Computed values

r2SCAN predicts that AgCd₂(PO₄)₂ (space group P1̄, triclinic) has a mean atomic volume of 13.4 Å³/atom.
r²SCAN+rVV10 predicts that Fr2Na3I5 (space group C2/m) has an average atomic basin volume of francium from Bader analysis of 45.3 Å³, an average atomic basin volume of sodium from Bader analysis of 10.9 Å³ and an average atomic basin volume of iodine from Bader analysis of 60.0 Å³.
r2SCAN gives Nb₂Rh₉Zn (space group P4/mmm, tetragonal) a calculated Eg of 0.00 eV.
r2SCAN predicts that Ni₆Si₂B (space group P6̄2m, hexagonal) has a Ni 3d projected DOS at the Fermi level (states/eV per Ni atom) of 0.44, a Si 3p projected DOS at the Fermi level (states/eV per Si atom) of 0.24 and a B 2p projected DOS at the Fermi level (states/eV per B atom) of 0.19.
r2SCAN predicts that CaCdSn (space group P-62m) has a Ca 3d projected DOS at the Fermi level (states/eV per Ca atom) of 0.053, a Cd 4d projected DOS at the Fermi level (states/eV per Cd atom) of 0.003, a Sn 5s projected DOS at the Fermi level (states/eV per Sn atom) of 0.020 and a Sn 5p projected DOS at the Fermi level (states/eV per Sn atom) of 0.10.
r2SCAN gives Pd₅Zn₂In (space group I4/mmm, tetragonal) an absorptive part of the interband relative permittivity at 3 eV of 8.9 and an absorptive part of the interband relative permittivity at 5 eV of 5.5.
r²SCAN+U gives PbFe₂PaO₈ (space group I4̄m2, tetragonal) a NN Fe–O separation of 1.83 angstrom, a NN Pa–O separation of 2.16 angstrom and a NN Pb–O separation of 2.17 angstrom.
HSE06 gives Sr₂CoTiO₆ (space group Fm3̄m, cubic) a calculated Eg of 1.92 eV.
HSE06 gives LaAc₃N₄ (space group Cmmm, orthorhombic) a calculated Eg of 0.53 eV.
r²SCAN+rVV10 gives CeYGa₂Br₂ (space group P3m1, trigonal) a mean atomic volume of 27.0 Å³/atom.
r2SCAN gives La₃Sc₂Zn₃ (space group Immm, orthorhombic) a K0 of 49 GPa.
r2SCAN predicts that ZrTi₅Al₃ (space group P6₃/mcm, hexagonal) has a density of states at the Fermi level of 1.02 per eV per atom.